Computed values

At the GGA-PBEsol level, Ti3TaZn2C2 (P3m1) shows a density of states within about 0.2 eV of the Fermi level of 0.621 states/eV per atom, a shear modulus (Hill average) of 79.53 GPa, a Young's modulus (Hill average) of 201.8 GPa, an elastic constant C11 of 295.8 GPa, an elastic constant C12 of 75.69 GPa and an elastic constant C13 of 86.08 GPa. According to WC, UAl2 (Fd-3m) has a density of states within about 0.2 eV of the Fermi level of 1.741 states/eV per atom, a spin polarisation near the Fermi level of 31.55 % and a largest spin moment on one atom of 1.840 μB. At the r²SCAN level, CrCoPt2 (P4/mmm) shows a density of states within about 0.2 eV of the Fermi level of 1.085 states/eV per atom, a spin polarisation near the Fermi level of -17.91 % and a largest spin moment on one atom of 2.998 μB. At the r2SCAN-L level, NbPt2 (Fd-3m) shows a density of states within about 0.2 eV of the Fermi level of 1.278 states/eV per atom. At the HSE level, TaW4Cr4 (I4/mmm) ((001) in-plane biaxial strain of -1%) shows a density of states within about 0.2 eV of the Fermi level of 0.370 states/eV per atom. According to N12-SX, Ti7Co (Pm-3) has a density of states within about 0.2 eV of the Fermi level of 1.022 states/eV per atom. At the HSE level, CuIn2Bi (R3m) (at 6 gigapascals) shows a density of states within about 0.2 eV of the Fermi level of 0.344 states/eV per atom and a mean Fermi velocity of 11.10 10⁵ m/s. At the SCAN+rVV10 level, Ni2Al3 (I4/mmm) shows a density of states within about 0.2 eV of the Fermi level of 0.235 states/eV per atom.